compound  space group  case  method  result
HfRhP  #216  -  SevenNet-l3i5+D3(BJ) (machine-learned potential)  elastic tensor component C11 135.7 GPa; elastic tensor component C12 146.2 GPa; elastic tensor component C44 31.60 GPa
Au2CaSiS4  #31  -  DFT (r2SCAN)  effective mass of electrons 0.88 m_0
MgCdSTe  #156  -0.5% uniaxial deformation along [0001]  PET-OMat-S+D3(BJ) (machine-learned potential)  volume 28.6 Å³ per atom
MoSi2-type Au2Al  #139  ε = +1.6% along [110], all other strain components zero  DFT (PBEsol)  DOS near E_F (about ±0.2 eV) 0.244 states/eV per atom; average Fermi velocity 11.46 10⁵ m/s; strain energy E_s 2.545 meV atom⁻¹; applied uniaxial stress (σ > 0 for tension) 2.931 GPa